With PBE0, we obtain for ordered Cd0.25Hg0.75S0.25Se0.25Te0.5 [Cm, monoclinic] (remark: doubtful: it includes the strain energy of another functional's geometry) an energy of mixing from Cd4SSeTe2 and Hg4SSeTe2 in the P-42m structure of 5.773 meV/atom. With hybrid DFT (HSE06), we obtain for ordered Cd0.5Hg0.5S0.25Se0.25Te0.5 [Cmm2, orthorhombic] (remark: doubtful: it includes the strain energy of another functional's geometry) an energy of mixing from Cd4SSeTe2 and Hg4SSeTe2 in the P-42m structure of 5.179 meV/atom.